First-principles data

According to HSE06//r²SCAN+rVV10, the removal of one surface atom as SiH4(g) on initially unpassivated, dimerized silicon (100) in the buckled p(2×2) structure, after adsorbing 3.4 hydrogen atoms per nm² (A = 1.18 nm² per surface cell) (remark: not checked against measurements; an upper bound) has a ΔE_removal at the most favorable site found, with any ligands drawn from the surface of 5.88 eV.
According to rev-vdW-DF2//r²SCAN+rVV10, the removal of one surface atom as CuH(g) on initially bare Cu(110), after adsorbing 8.4 H per nm² (0.72 nm² cell) (remark: not checked against measurements; an upper bound) has a ΔE_removal at the most favorable site found, with any ligands drawn from the surface of 3.32 eV.
According to RPBE//r²SCAN+rVV10, the removal of one surface atom as SiF3(g) on initially bare Si0.5Ge0.5(100), with buckled dimers (p(2×2)), after adsorbing 4.9 F per nm² (1.23 nm² cell) (remark: not checked against measurements; a rebuilt layer, which a real surface needn't reach; an upper bound; one random arrangement of the alloy) has a ΔE_removal at the most favorable site found, with any ligands drawn from the surface of 2.34 eV.
According to RPBE//r²SCAN+rVV10, the removal of one surface atom as AlCl(g) on Cl/Al(110) with 17.8 Cl atoms nm⁻² adsorbed on the originally clean surface (A = 0.90 nm² per surface cell) (remark: not checked against measurements; a rebuilt layer, which a real surface needn't reach; an upper bound) has a ΔE_removal at the most favorable site found, with any ligands drawn from the surface of 1.54 eV.
According to r²SCAN+rVV10, the removal of one surface atom as H2O(g) on initially bare amorphous HfO2, after adsorbing 5.0 HF per nm² (1.20 nm² cell) (remark: not checked against measurements; a rebuilt layer, which a real surface needn't reach; an upper bound; one patch of a glass that a learned potential made) has a ΔE_removal at the most favorable site found, with any ligands drawn from the surface of 1.67 eV.
At the r²SCAN+rVV10 level, the removal of one surface atom as SiCl4(g) on Cl-modified α-quartz SiO2(0001) with Cl in place of 6.3 OH per nm², on a surface of 9.7 geminal silanols per nm² (A = 1.44 nm² per surface cell) (remark: not checked against measurements; an upper bound) shows a ΔE_removal at the most favorable site found, with any ligands drawn from the surface of 4.16 eV.